Computed values

We ran r2SCAN meta-GGA on potassium aurate (space group P21/c) and found that its density is 6.92 g/cm3, its signed distance to the hull of all other phases (positive above) is 94 meV/atom and its cohesive energy is 3.31 eV/atom. Measurements on KAuO2 (Pmmm) find a density of 7.06 g/cm³ (X-ray powder diffraction). We ran r2SCAN+rVV10 on Mn2Rh2S5 (space group Pbcn) and found that its density is 5.01 g/cm3, its signed distance to the hull of all other phases (positive above) is 58 meV/atom and its cohesive energy is 4.56 eV/atom. We ran r2SCAN meta-GGA on MnMo2W2 (space group P4/nmm) and found that its density is 13.08 g/cm3, its signed distance to the hull of all other phases (positive above) is 19 meV/atom, its cohesive energy is 6.07 eV/atom and its total density of states (TDOS) at E_F is 0.48 per eV per atom. When B3 silver bromide is calculated with r2SCAN meta-GGA, the density is 5.12 g/cm3, the signed distance to the hull of all other phases (positive above) is 32 meV/atom and the cohesive energy is 2.52 eV/atom. Measurements on AgBr (Fm-3m) find a density of 6.47 g/cm³ (single crystal, 293 K) and a cohesive energy of 119 kcal/mol (total bonding energy per mole of formula units).